- orthorhombic Mg5In6Ga (space group Immm, orthorhombic), Cd at the Mg position (site 3 of 3), dopant: Cd, 10%: HSE06 mean density of states in a window of roughly ±0.4 eV centred on E_F 0.344 states/eV per atom
- monoclinic La8PtAu2 (space group C2/m, monoclinic): HSE06 mean density of states in a window of roughly ±0.4 eV centred on E_F 0.766 states/eV per atom